Task: estimate the HSE06-D3(BJ)//r²SCAN+rVV10 result for the reaction ZrH3* + F* + H2(g) → ZrH4* + HF(g) at a top Zr atom (originally bonded to already come out onto the surface, 6.4 Å from its site, and has 6 F) on m-ZrO$_2$($\bar{1}$11) fluorinated to 18.0 F per nm² (in a rebuilt form of the surface, 1.33 nm² cell) (remark: not checked against measurements; includes a rearrangement of the surface; the surface has many rebuilt forms, and lower ones may exist; the surface is metastable, as it has a lower form).
Answer: reaction energy of the ligand uptake step 1.91 eV

Task: estimate the LAK on r²SCAN geometries result for Ti-substituted SnO$_2$ (P42/mnm, 2.08% of the Sn sublattice, dopant concentration 5.7×10²⁰ cm⁻³) (periodic array of neutral dopants, at the undoped r2SCAN lattice, no spin-orbit coupling) (remark: not checked against measurements).
Answer: mean energy of the third-lowest Ti d level in the conduction band (above the valence band edge) 5.51 eV, bottom of the third-lowest Ti d level in the conduction band (above the valence band edge) 5.14 eV, top of the third-lowest Ti d level in the conduction band (above the valence band edge) 5.73 eV, filling of the third-lowest Ti d level in the conduction band 0.0 % and share on Ti of the third-lowest Ti d level in the conduction band 35 %